DFT results

| crystal | symmetry | method | remark | mixing enthalpy with respect to I4̄3m Na₃SbS₄ and I4̄3m K₃SbS₄ [meV/atom] |
|---|---|---|---|---|
| K₂NaSbS₄ | I4̄2m | SevenNet-l3i5 (machine-learned potential) | doubtful: the cell and its end members may not have kept one structure | -4.995 |